1. K2ReOCl5 in Pnma, #62: r²SCAN+rVV10 shifted to the HSE06 gap refractive index at 589 nm (along a) 1.92, refractive index at 589 nm (along b) 1.91, refractive index at 589 nm (along c) 1.91
2. luzonite-type In3GaAs4 in P-43m: r²SCAN+rVV10 field gradient's asymmetry (As) 0.00, quadrupole coupling size (As) 20.5 MHz, highest NQR line (As) 10.3 MHz
3. VIrPtZn in P4mm, #99: DFT-r2SCAN colour CIELAB (L*) 82, colour CIELAB (a*) 1, colour CIELAB (b*) 2, colour CIELAB (C*) 3
4. Hf3Rh4Cu in Pmmm, #47: DFT-r2SCAN states at the Fermi level per eV per atom of its element (Hf 5d) 0.26, states at the Fermi level per eV per atom of its element (Rh 4d) 0.21, states at the Fermi level per eV per atom of its element (Cu 3d) 0.044